| Crystal | System | Method | Remark | Bader charge on the attacked S atom [e] | AIM charge on the departing sulfur atom [e] |
|---|---|---|---|---|---|
| non-crystalline GeS₂ | reaction S-S + HF → S-F + H-S of one molecule with one S-S bond, at one 2.02 Å bond picked for a low product and as typical, with the attacked S bonded to 1 S and 1 Ge, and the leaving S to 1 S and 1 Ge at an angle of 105° to the bond, before the molecule comes | r2SCAN+rVV10 | a learned potential made the glass | -0.28 | -0.29 |